When VRh₃S₄ (P4̄3m, No. 215) is calculated with r²SCAN, the optical reflectivity R at 450 nm is 46 %, the optical reflectivity R at 550 nm is 36 %, the optical reflectivity R at 633 nm is 47 % and the optical reflectivity R at 650 nm is 52 %.
We ran r2SCAN+rVV10 on PuY₃Rb₄Se₈ (R3̄m, No. 166) and found that its valence band edge splitting ΔE_v between spin channels is 0.95 eV and its opposite-spin CBM relative to the overall CBM is 0.55 eV.
We ran r²SCAN on Ca5Sn3 (P63/mcm) and found that its Bader volume averaged over Ca sites is 17.0 Å^3 and its Bader volume averaged over Sn sites is 57.8 Å^3.
We ran r²SCAN on Os₃Eu₂B₅ (C2, No. 5) and found that its electron occupation of the 2p subshell per boron atom is 2.4 and its B 2p-band center vs. E_F (occupied states) is -4.52 eV.
We ran r²SCAN on VULiO₆ (P1̄, No. 2) and found that its E_form is -2.87 eV atom⁻¹.
When BaLa7Mn8O24 (Pm-3m) is calculated with r2SCAN+U, the average Bader charge of Ba is 1.56 e, the average Bader charge of La is 2.18 e, the average Bader charge of Mn is 1.83 e and the average Bader charge of O is -1.31 e.
When BaSr5Mg6 (Cmmm) is calculated with r²SCAN, the ρ × λ (worst axis) is 22.7 ×10⁻¹⁶ Ω m².
When InPd₂Ca₆ (Immm, No. 71) is calculated with r²SCAN, the plasma frequency ω_p is 2.41 eV, the root-mean-square Fermi velocity is 3.29 ×10⁵ m/s, the ρλ is 31.2 ×10⁻¹⁶ Ω m², the ħω_p,min is 1.82 eV, the ω_p,max is 3.01 eV and the ρ_0λ along the best axis is 22.7 ×10⁻¹⁶ Ω m².
We ran r²SCAN on Ni₃Zr₂Si₄ (Cmce, No. 64) and found that its stiffness coefficient c11 is 302 GPa, its stiffness coefficient c12 is 107 GPa, its stiffness coefficient c13 is 120 GPa, its stiffness coefficient c22 is 339 GPa, its stiffness coefficient c23 is 106 GPa and its stiffness coefficient c33 is 356 GPa.
When AlCaSr₂ (P4mm, No. 99) is calculated with r²SCAN, the bulk modulus B is 20 GPa.
We ran r²SCAN on Ir₂Dy₇Te₂ (Imm2, No. 44) and found that its average interband contribution to Im(ε) in the 800–2500 nm range is 31.
When NpInRb₂O₆ (Fm3̄m, No. 225) is calculated with r²SCAN, the minimum Np–O interatomic distance is 2.02 Å, the minimum In–O interatomic distance is 2.19 Å and the minimum Rb–O interatomic distance is 2.98 Å.
We ran HSE06 on CdHg₃Te₄ (P4̄3m, No. 215) and found that its calculated E_gap is 0.33 eV.
When CuScSnSe3 (Pnma) is calculated with r2SCAN shifted to the HSE06 gap, the refractive index at 589 nm for light polarized along a is 3.47, the refractive index along the b axis at 589 nm is 3.58 and the refractive index n_c at 589 nm is 3.71.
We ran HSE06 on C14H20N2NaO2P (Cc) and found that its calculated E_gap is 3.85 eV.
We ran r²SCAN on TaPbSbO₆ (P3̄1c, No. 163) and found that its effective hole mass parallel to the ab plane is 0.89 m_e and its c-axis hole mass m_h,c is 0.52 m_e.